PBEsol run on Si: silicon with 2 Cu and 1 Si added, structure 0094c5 finished: ΔE vs. initial structure = 1.46 eV